alpha-Al2O3 in R-3c, Pt substituting for Al (Pt(Al)), charge 0, spin 1/2, about C1 symmetry, nucleus: O with 3 Al at 1.87 to 2.04 Å and 1 Pt at 2.03 Å, 2.03 Å from the atom with the most spin
functional: hybrid DFT (HSE06)
isotropic ¹⁷O hyperfine coupling a: -13.7 MHz
axial ¹⁷O hyperfine coupling b (A∥ = a + 2b): -3.69 MHz
quadrupole coupling eQVzz/h of ¹⁷O: -4.33 MHz
field-gradient asymmetry η: 0.74
net spin on the atom (in its Voronoi cell): 0.016 electrons
net s spin on the atom (in its PAW sphere): 0.002 electrons

ferroelectric orthorhombic HfO2, F–Ti complex (F(O)–Ti(Hf)), charge +2, spin 1/2, on the O site with 3 Hf at a mean 2.10 Å, about C1 symmetry, nucleus: O with 1 Ti at 2.10 Å, 2 Hf at 2.16 to 2.33 Å and 1 O at 2.23 Å, with the most spin
functional: r2SCAN on HSE06 geometries
remark: the electron may be partly the host's own; in a test radical the isotropic part was over 25% off the all-electron value
isotropic ¹⁷O hyperfine coupling a: -88.7 MHz
axial ¹⁷O hyperfine coupling b (A∥ = a + 2b): -86.8 MHz

monoclinic Ga2O3, Ca–Fe complex (Ca(Ga)–Fe(Ga)), charge -1, spin 5/2, on the Ga site with 6 O at a mean 2.00 Å and the Ga site with 6 O at a mean 2.00 Å, about C1 symmetry, nucleus: O with 2 Ga at 1.83 to 1.97 Å, 1 Fe at 2.07 Å and 1 Ca at 2.31 Å, 2.07 Å from the atom with the most spin
functional: r2SCAN on HSE06 geometries
remark: in a test radical the isotropic part was over 25% off the all-electron value
isotropic ¹⁷O hyperfine coupling a: -13.2 MHz
axial ¹⁷O hyperfine coupling b (A∥ = a + 2b): -2.45 MHz

HfZrO4 in Pc, C–Y complex (C(O)–Y(Zr)), polar orthorhombic phase, Hf and Zr in alternate (001) planes, charge 0, spin 1/2, on the O site with 2 Hf and 1 Zr at a mean 2.11 Å, about C1 symmetry, nucleus: O with 1 Zr at 2.00 Å, 1 Hf at 2.05 Å and 1 Y at 2.28 Å, 2.81 Å from the atom with the most spin
functional: hybrid DFT (HSE06)
remark: this charge is never the stable one
isotropic ¹⁷O hyperfine coupling a: -6.62 MHz
axial ¹⁷O hyperfine coupling b (A∥ = a + 2b): -2.53 MHz
quadrupole coupling eQVzz/h of ¹⁷O: -1.19 MHz
field-gradient asymmetry η: 0.87
net spin on the atom (in its Voronoi cell): 0.019 electrons
net s spin on the atom (in its PAW sphere): 0.001 electrons

monoclinic ZrO2, Tc substituting for Zr (Tc(Zr)), charge +2, spin 1/2, about C1 symmetry, nucleus: O with 1 Tc at 1.98 Å and 2 Zr at 2.12 to 2.13 Å, 1.98 Å from the atom with the most spin
functional: hybrid DFT (HSE06)
isotropic ¹⁷O hyperfine coupling a: -0.23 MHz
axial ¹⁷O hyperfine coupling b (A∥ = a + 2b): -4.58 MHz
quadrupole coupling eQVzz/h of ¹⁷O: -5.19 MHz
field-gradient asymmetry η: 0.30
net spin on the atom (in its Voronoi cell): 0.011 electrons
net p spin on the atom (in its PAW sphere): 0.001 electrons

quartz-type GeO2, F–Y complex (F(O)–Y(Ge)), charge -1, spin 1/2, about C1 symmetry, nucleus: O with 2 Ge at 1.74 to 1.77 Å, 1.77 Å from the atom with the most spin
functional: r2SCAN on HSE06 geometries
remark: this charge is never the stable one; in a test radical the isotropic part was over 25% off the all-electron value
isotropic ¹⁷O hyperfine coupling a: -35.9 MHz
axial ¹⁷O hyperfine coupling b (A∥ = a + 2b): -11.2 MHz

hexagonal La2O3, Fe substituting for La (Fe(La)), charge +3, spin 2, about C1 symmetry, nucleus: O with 1 Fe at 1.71 Å and 3 La at 2.63 to 2.87 Å, 1.71 Å from the atom with the most spin
functional: r2SCAN on HSE06 geometries
remark: this charge is never the stable one; a lower, rearranged state exists; in a test radical the isotropic part was over 25% off the all-electron value
isotropic ¹⁷O hyperfine coupling a: -11.4 MHz
axial ¹⁷O hyperfine coupling b (A∥ = a + 2b): 7.29 MHz